Calculated properties

IrPtPd2Si4 (space group Pm); PET-OMat-S (machine-learned potential); shear modulus (VRH average) 72.29 GPa; isotropic Young's modulus in the Voigt–Reuss–Hill (VRH) scheme 189.4 GPa; Poisson's ratio (Voigt–Reuss–Hill average) 0.310; longitudinal wave velocity of the polycrystalline aggregate 5.159 km s⁻¹; shear sound speed (polycrystalline) 2.708 km s⁻¹; Debye characteristic temperature from elastic data 365.6 K
Nb3CN2 (space group Pmmm); PBEsol (remark: doubtful: it includes the strain energy of another functional's geometry); energy relative to the Pmmn ordering 2.668 meV atom⁻¹